We ran r²SCAN+rVV10 on the reaction Zr-O + NH3 → Zr-NH2 + H-O of one molecule with one Zr-O bond in ZrO2 (amorphous) (reactant complex, one representative bond of original length 2.02 Å between the attacked Zr (bound to 7 O) and the leaving O (bound to 3 Zr, at 107° and 145° to the bond)) (remark: a learned potential made the glass; other bonds change too) and found that its net atomic charge on the attacked Zr (Bader) is 2.66 e, its AIM charge on the departing oxygen atom is -1.30 e, its Bader effective charge of the N atom originating from the molecule is -1.48 e and its QTAIM charge of the transferred H atom is 0.48 e. We ran r²SCAN+rVV10 on the reaction Zr-O + H2O → Zr-OH + H-O of one molecule with one Zr-O bond in Zr2Al2O7 (amorphous) (at one 2.28 Å bond picked as typical, with the attacked Zr bonded to 8 O, and the leaving O to 2 Al and 2 Zr at angles of 99°, 102° and 135° to the bond, at the transition state) (remark: a learned potential made the glass; other bonds change too; the highest of 2 saddles; the attacked bond doesn't fully break; a higher saddle may lie on the way) and found that its net atomic charge on the attacked Zr (Bader) is 2.65 e, its AIM charge on the departing oxygen atom is -1.51 e, its Bader effective charge of the O atom originating from the molecule is -1.30 e and its QTAIM charge of the transferred H atom is 0.62 e.